Computed values

When cubic Er2Ti2O7 in Fd-3m, #227 is calculated with r2SCAN, the high-frequency dielectric constant ε_∞ (r2SCAN) is 5.39.
When tetragonal ThCr2Ge2C in P4/mmm, #123 is calculated with r²SCAN+rVV10, the largest atomic magnetic moment is 1.72 μB, the magnetisation μ_0M is 0.00 T, the absolute spin polarisation at the Fermi level is 0.00 % and the magnetic energy difference ΔE = E_other − E_FM (lowest-energy other order) is -8 meV per magnetic atom.
When monoclinic CdZn2Se3 in Cc, #9 is calculated with HSE06+D3, the volume is 23.9 Å³ per atom.
When monoclinic ZrW2O8 in C2/c, #15 is calculated with r2SCAN, the bulk modulus B_0 is 99 GPa. When ZrW2O8 (cubic, P213) is measured, the bulk modulus is 72.5 GPa.